r2SCAN+rVV10 run on h-BN (P63/mmc), neutral B vacancy, B-rich finished: E_form = 10.13 eV
r²SCAN run on Zr5Ga4 (P6_3/mcm), neutral vacant gallium site, site 2b at 0 0 0, Ga-rich finished: E_form = 1.24 eV
r²SCAN run on lanthanum nickel borocarbide (LaNi2B2C) (I4/mmm), neutral vacant carbon site, C-rich finished: E_form = 0.78 eV
r²SCAN run on Ti8Mo2Ir (C2/m), neutral vacant molybdenum site, Mo-rich (remark: ends as Ti on Mo's site beside a vacancy of Ti) finished: E_form = 1.59 eV
r²SCAN run on CaPtSi (P2_1/c), neutral vacant platinum site, Pt-rich finished: E_form = 2.91 eV
r2SCAN+rVV10 run on Ba5In4Te4S7 (Imm2), neutral vacant tellurium site, site 4d at 0 0.09 0.65, Te-rich finished: E_form = 2.17 eV
r²SCAN run on GdTa7O19 (P-6c2), neutral Ta vacancy, site 12l at 0.03 0.33 0.16, Ta-rich finished: E_form = 15.46 eV
r²SCAN run on CaZnSi3O8 (P-1), neutral vacant oxygen site, site 2i at 0.27 0.84 0.35, O-rich finished: E_form = 5.11 eV